a-InGaZnO4 at a low density of 4.75 g/cm³, O atom (bonded to 3 In and 1 Ga; 3.91 Å from the defect) at interstitial H (charge -1; as a hydroxyl; nearest metals Ga at 2.4 Å, Zn at 2.6 Å, In at 2.8 Å, Zn at 3.3 Å and Zn at 3.4 Å)
functional: r2SCAN meta-GGA
remark: such values missed their lab check; a learned potential made the glass; metals trap two of the electrons, and in HSE06 such forms are almost never as stable as charge +1; includes a lasting rearrangement of the glass
oxygen-17 quadrupolar coupling C_Q: -4.08 MHz
EFG tensor asymmetry: 0.12